Simulation summary

Compound & Space group & Case & Method & Remark & Result \\
\hline
4H-SiC & P63mc & Co on Si's site, on the hexagonal site of Si, net spin 0 μB at charge +1 and 1 μB at charge 0 & HSE06 hybrid DFT & a lower electronic state was found; such energies were too low in their lab check & vertical emission energy for recombination of a conduction band electron with the defect in charge state +1 1.88 eV; vertical absorption energy for exciting an electron from the defect at charge 0 to the conduction band 2.76 eV; E$_{em}$ for hole capture at q = 0 (vertical, if radiative) 0.38 eV; vertical optical transition energy for hole ionization at q = +1 1.26 eV \\
chlorine-passivated silicon (001) surface with 2×1 periodicity & - & reaction GeH4(g) + Cl* → GeH3* + HCl(g) (exchange with a surface group; the two bonds swap partners) at a surface Ge atom next to Ge, in-plane supercell area 2.36 nm² & RPBE//r2SCAN+rVV10 & not checked against measurements & adsorption energy before reaction (negative if bound) 0.08 eV; energy of reaction between isolated reactants and isolated products 0.20 eV; reaction energy excluding product desorption (separated reactants to adsorbed products) 1.13 eV \\
an extra Al atom in amorphous W2N & - & relaxed from the largest voids, mean over sites & r2SCAN meta-GGA & this method missed its lab check; a learned potential made the glass; other atoms move most in some hops; the glass settled further at some sites; single hops understate the barrier to diffusion & minimum single-hop barrier 1.77 eV; solution energy at the transition state of the lowest-barrier hop (bulk Al reference) 1.70 eV \\
Mo$_2$C & Pbcn, no. 60 & neutral vacant molybdenum site, reference state for the removed atom: pure Mo & r2SCAN meta-GGA & not checked against measurements & energy of formation 2.50 eV \\